According to RPBE//rev-vdW-DF2, Si-terminated NiSi<sub>2</sub>(111) with an adlayer of SiH (1.15 nm² of surface per periodic cell) (remark: not checked against measurements; at best metastable in rev-vdW-DF2) has a mean energy of formation per adsorbate from SiH<sub>4</sub>(g) and H<sub>2</sub>(g) at 11.3 per nm² of 0.18 eV.
According to r2SCAN+rVV10 on rescaled rev-vdW-DF2 geometries, As in place of one Al atom 4.1 Å below the Al/Co-terminated CoAl(110) surface (remark: the same calculation in rev-vdW-DF2 missed its lab check on pure metals; the slab may have a lower magnetic state) has a substitution energy of As for Al (As referenced to gas-phase AsH<sub>3</sub> minus 3/2 H<sub>2</sub>, Al to solid Al) of 0.92 eV.
At the rev-vdW-DF2 level, Ru(CO)<sub>2</sub>(ads) on N-precovered Ru(0001) with an N areal density of 3.9 × 10^14 cm⁻² (1.02 nm² of surface per periodic cell) (remark: the search may have missed a lower arrangement of the layer) shows a nearest-neighbor distance from adsorbate Ru to surface Ru of 2.61 Å, a longest ruthenium-carbon bond length in the adsorbate of 1.90 Å and a carbon–oxygen bond length in the adsorbate of 1.16 Å.
At the ωB97M-V//ωB97X-D3(BJ) level, gaseous GeMe3(NHtBu) (name: (tert-butylamino)trimethylgermane) shows a cation energy change on optimisation from the neutral molecule's geometry of -0.54 eV.
According to B2GP-PLYP-D3(BJ)//ωB97X-D3(BJ), gas-phase ZrCl<sub>3</sub>⁺ production via e⁻ + ZrCl<sub>3</sub>(NH<sub>2</sub>) → ZrCl<sub>3</sub>⁺ + NH<sub>2</sub> + 2e⁻ (remark: not checked against measurements) has a 0 K thermochemical limit for the reaction of 12.10 eV.
At the RPBE on rescaled r2SCAN geometries level, an isolated 0.67 nm thick (111) slab of Ir (space group Fm-3m) (3-atomic-layer slab, ordered H adsorption on the top side at a coverage of 7.8 × 10¹⁴ atoms/cm², conduction along [1-21] at 300 K) (remark: not checked against measurements) shows a G<sub>ball</sub>/W (ΔE<sub>F</sub> = -0.2 eV) of 14.4 G₀/nm, a G<sub>ball</sub>/W (ΔE<sub>F</sub> = -0.1 eV) of 14.2 G₀/nm, a G<sub>ball</sub>/W (ΔE<sub>F</sub> = +0.1 eV) of 13.5 G₀/nm and a G<sub>ball</sub>/W (ΔE<sub>F</sub> = +0.2 eV) of 14.3 G₀/nm.
According to RPBE//r2SCAN+rVV10, the reaction CBr4(g) → CBr3* + Br* (dissociative adsorption; CBr3 goes to the P atom and Br to the In atom) at two top atoms that surface each other across a trough (bare In and bare P) on clean (110) surface of InP (cell cross-section 1.47 nm² parallel to the surface) (remark: not checked against measurements) has a reactant adsorption energy (negative if bound) of 0.10 eV and a reaction energy at the most stable site found, from separated reactants to product of -0.68 eV.
At the r2SCAN+rVV10 level, a surface Si atom (bonded to 4 O, and to N of the adsorbate; 1.5 Å below the adsorbate-free surface's top heavy atom) beside intact adsorbed SiMe3(NMe2) on dried amorphous SiO2, with strained, exposed Si and 1.4 free OH per nm² (coverage 0.69 per nm²) (remark: one small patch, and a learned potential made the glass; the surface is metastable, as it has a lower form) shows a minimum Si–O bond length of 1.71 Å, a distance from Si to its farthest bonded O neighbor of 1.77 Å and a Si–N bond length to the adsorbate of 1.94 Å.